Formula; Space group; System; Functional; Remark; Result
cubic Ru-Fe-Bi compound Ru2FeBi; Fm-3m, cubic; keeping the Ru2FeSn lattice; PBE; doubtful; "mean NN distance 2.696 angstrom; mean distance d_avg of the 8 nearest atoms from the Bi site 2.696 angstrom"
Sn4SeTe3; P4/mmm; on the lattice of Ge4SeTe3; r2SCAN; -; "mean NN distance 2.907 angstrom; mean distance d_avg of the 6 nearest atoms from the Sn site 2.947 angstrom"